DFT results

compound	symmetry	method	result	experiment
TlAuTc2O8	C2/m	r2SCAN+rVV10 shifted to the HSE06 gap	refractive index in the long-wavelength limit 2.51; optical dielectric constant 6.31; real refractive index (589 nm) 3.53; long-wavelength birefringence 0.405; 589 nm birefringence 2.351; direct absorption onset at α = 1 μm⁻¹ 1.65 eV	-
Cd₃ZnSe₄ (cadmium zinc selenide)	P4̄3m	r2SCAN+rVV10 shifted to the HSE06 gap	refractive index in the long-wavelength limit 2.49; optical dielectric constant 6.20; real refractive index (589 nm) 2.72; direct absorption onset at α = 1 μm⁻¹ 1.72 eV; calculated optical absorption onset relative to E_g 0.02 eV; direct absorption onset at α = 10 μm⁻¹ 3.02 eV	-
Rb(UO₂)₂(C₂O₄)₂(OH)·2H₂O	P2₁/m	r2SCAN+U shifted to the HSE06 gap	refractive index in the long-wavelength limit 1.65; optical dielectric constant 2.71; real refractive index (589 nm) 1.67; long-wavelength birefringence 0.092; 589 nm birefringence 0.102; Abbe's number 36	-
intermetallic TiNiIrAl	F4̄3m	r2SCAN shifted to the HSE06 gap	refractive index in the long-wavelength limit 5.68; optical dielectric constant 32.3; real refractive index (589 nm) 2.23; direct absorption onset at α = 1 μm⁻¹ 1.38 eV; calculated optical absorption onset relative to E_g 0.16 eV; direct absorption onset at α = 10 μm⁻¹ 1.42 eV	-
Li₄NiPd₃O₈ (lithium nickel palladium oxide)	C2/m	r2SCAN+U shifted to the HSE06 gap	refractive index in the long-wavelength limit 2.59; optical dielectric constant 6.70; real refractive index (589 nm) 3.13; long-wavelength birefringence 0.458; 589 nm birefringence 1.028; direct absorption onset at α = 1 μm⁻¹ 2.10 eV	-
NiSb2O6	P42/mnm	r2SCAN+U shifted to the HSE06 gap	refractive index in the long-wavelength limit 1.99; optical dielectric constant 3.98; real refractive index (589 nm) 2.04; long-wavelength birefringence 0.089; 589 nm birefringence 0.085; Abbe's number 28	-
α-B₂O₃	-	r2SCAN shifted to the HSE06 gap	refractive index in the long-wavelength limit 1.62; optical dielectric constant 2.62; real refractive index (589 nm) 1.63; long-wavelength birefringence 0.025; 589 nm birefringence 0.026; Abbe's number 78	refractive index 1.648 (hexagonal, at 589 nm, only one index listed), size of the birefringence 0.033 (hexagonal)
WOF₃	C2/m	r2SCAN+U+rVV10 shifted to the HSE06 gap	refractive index in the long-wavelength limit 2.94; optical dielectric constant 8.64; long-wavelength birefringence 2.362; 589 nm birefringence 0.510; direct absorption onset at α = 1 μm⁻¹ 1.01 eV; calculated optical absorption onset relative to E_g 0.30 eV	-
NaInGa2Br8	P-3	r2SCAN+rVV10 shifted to the HSE06 gap	refractive index in the long-wavelength limit 1.90; optical dielectric constant 3.61; real refractive index (589 nm) 1.95; long-wavelength birefringence 0.020; 589 nm birefringence 0.024; Abbe's number 24	-
C₁₈H₁₄O	P2₁	r2SCAN+rVV10 shifted to the HSE06 gap	refractive index in the long-wavelength limit 1.85; optical dielectric constant 3.44; real refractive index (589 nm) 1.95; long-wavelength birefringence 0.131; 589 nm birefringence 0.200; Abbe's number 10	-
GdScBr₆ (gadolinium scandium bromide)	C2	r2SCAN+rVV10 shifted to the HSE06 gap	refractive index in the long-wavelength limit 1.92; optical dielectric constant 3.70; real refractive index (589 nm) 1.98; long-wavelength birefringence 0.038; 589 nm birefringence 0.045; Abbe's number 22	-
NiAlCr₄S₈ (nickel aluminum chromium sulfide)	F4̄3m	r2SCAN shifted to the HSE06 gap	refractive index in the long-wavelength limit 2.99; optical dielectric constant 8.96; real refractive index (589 nm) 3.65; direct absorption onset at α = 1 μm⁻¹ 1.89 eV; calculated optical absorption onset relative to E_g 0.13 eV; direct absorption onset at α = 10 μm⁻¹ 2.32 eV	-
LuCrO2	P2/c	r2SCAN+U shifted to the HSE06 gap	refractive index in the long-wavelength limit 2.97; optical dielectric constant 8.83; real refractive index (589 nm) 1.93; long-wavelength birefringence 1.335; 589 nm birefringence 0.389; direct absorption onset at α = 1 μm⁻¹ 1.15 eV	-
CaCuO₂ (calcium copper oxide)	Cmmm	r2SCAN shifted to the HSE06 gap	refractive index in the long-wavelength limit 2.24; optical dielectric constant 5.00; real refractive index (589 nm) 2.38; long-wavelength birefringence 0.486; 589 nm birefringence 0.641; Abbe's number 9.9	-
NaCuMgS₂ (sodium copper magnesium sulfide)	P2/c	r2SCAN shifted to the HSE06 gap	refractive index in the long-wavelength limit 2.08; optical dielectric constant 4.34; real refractive index (589 nm) 2.17; long-wavelength birefringence 0.064; 589 nm birefringence 0.084; Abbe's number 17	-
CdInCrO₄ (cadmium indium chromium oxide)	Imma	r2SCAN+U shifted to the HSE06 gap	refractive index in the long-wavelength limit 2.04; optical dielectric constant 4.16; real refractive index (589 nm) 2.10; long-wavelength birefringence 0.015; 589 nm birefringence 0.022; Abbe's number 23	-
Ag₂AcBS₄	I222	r2SCAN shifted to the HSE06 gap	refractive index in the long-wavelength limit 2.59; optical dielectric constant 6.69; real refractive index (589 nm) 2.77; long-wavelength birefringence 0.125; 589 nm birefringence 0.162; direct absorption onset at α = 1 μm⁻¹ 2.75 eV	-
SrCa3N2I2	P3m1	r2SCAN shifted to the HSE06 gap	refractive index in the long-wavelength limit 2.22; optical dielectric constant 4.95; real refractive index (589 nm) 2.34; long-wavelength birefringence 0.061; 589 nm birefringence 0.076; Abbe's number 13	-
LiMnIn₂Cl₅ (lithium manganese indium chloride)	Cmc2₁	r2SCAN+U+rVV10 shifted to the HSE06 gap	refractive index in the long-wavelength limit 2.07; optical dielectric constant 4.30; real refractive index (589 nm) 2.21; long-wavelength birefringence 0.089; 589 nm birefringence 0.204; direct absorption onset at α = 1 μm⁻¹ 2.59 eV	-
C₁₄H₂₀ClN	P2₁	r2SCAN+rVV10 shifted to the HSE06 gap	refractive index in the long-wavelength limit 1.69; optical dielectric constant 2.84; real refractive index (589 nm) 1.71; long-wavelength birefringence 0.086; 589 nm birefringence 0.097; Abbe's number 35	-
Ag₂As₂O₇	C2/c	r2SCAN shifted to the HSE06 gap	refractive index in the long-wavelength limit 2.40; optical dielectric constant 5.78; real refractive index (589 nm) 3.96; long-wavelength birefringence 1.066; 589 nm birefringence 3.394; direct absorption onset at α = 1 μm⁻¹ 2.21 eV	-
CrSiF₆·4H₂O	P2₁/c	r2SCAN+U+rVV10 shifted to the HSE06 gap	refractive index in the long-wavelength limit 1.43; optical dielectric constant 2.04; real refractive index (589 nm) 1.44; long-wavelength birefringence 0.044; 589 nm birefringence 0.044; Abbe's number 100	-
C15H15BrN2O3	P-1	r2SCAN+rVV10 shifted to the HSE06 gap	refractive index in the long-wavelength limit 1.78; optical dielectric constant 3.16; real refractive index (589 nm) 1.83; long-wavelength birefringence 0.355; 589 nm birefringence 0.427; Abbe's number 19	-
Bi2MgHfO6	R3	r2SCAN shifted to the HSE06 gap	refractive index in the long-wavelength limit 2.25; optical dielectric constant 5.06; real refractive index (589 nm) 2.33; long-wavelength birefringence 0.042; 589 nm birefringence 0.053; Abbe's number 22	-
K2MnV4O12	P21/c	r2SCAN+U shifted to the HSE06 gap	refractive index in the long-wavelength limit 1.96; optical dielectric constant 3.83; real refractive index (589 nm) 2.05; long-wavelength birefringence 0.092; 589 nm birefringence 0.102; direct absorption onset at α = 1 μm⁻¹ 2.72 eV	refractive index 1.96 (ronneburgite, single crystal, at 589 nm, middle principal value)
TiSe₂O₆	P2₁/c	r2SCAN shifted to the HSE06 gap	refractive index in the long-wavelength limit 2.03; optical dielectric constant 4.13; real refractive index (589 nm) 2.10; long-wavelength birefringence 0.188; 589 nm birefringence 0.209; Abbe's number 20	-
AgRbGeF₆	P312	r2SCAN shifted to the HSE06 gap	refractive index in the long-wavelength limit 1.41; optical dielectric constant 1.99; real refractive index (589 nm) 1.42; long-wavelength birefringence 0.008; 589 nm birefringence 0.009; Abbe's number 84	-
K2Ce2MnSe6	C2/m	r2SCAN+rVV10 shifted to the HSE06 gap	refractive index in the long-wavelength limit 2.59; optical dielectric constant 6.71; real refractive index (589 nm) 2.31; long-wavelength birefringence 0.528; 589 nm birefringence 0.519; direct absorption onset at α = 1 μm⁻¹ 1.44 eV	-
PuCs₂B₂O₇	C2/c	r2SCAN shifted to the HSE06 gap	refractive index in the long-wavelength limit 1.77; optical dielectric constant 3.14; real refractive index (589 nm) 1.82; long-wavelength birefringence 0.059; 589 nm birefringence 0.082; Abbe's number 18	-
C₁₄H₁₀F₂N₂O₂	P2₁/c	r2SCAN+rVV10 shifted to the HSE06 gap	refractive index in the long-wavelength limit 1.81; optical dielectric constant 3.29; real refractive index (589 nm) 1.88; long-wavelength birefringence 0.320; 589 nm birefringence 0.368; Abbe's number 16	-
Mn₂SnF₆ (manganese tin fluoride)	C2/m	r2SCAN+U shifted to the HSE06 gap	refractive index in the long-wavelength limit 1.62; optical dielectric constant 2.64; real refractive index (589 nm) 1.65; long-wavelength birefringence 0.015; 589 nm birefringence 0.016; Abbe's number 28	-
C₁₂H₁₄N₂O₆P₂Zn	P1̄	r2SCAN+rVV10 shifted to the HSE06 gap	refractive index in the long-wavelength limit 1.76; optical dielectric constant 3.09; real refractive index (589 nm) 1.80; long-wavelength birefringence 0.343; 589 nm birefringence 0.404; Abbe's number 22	-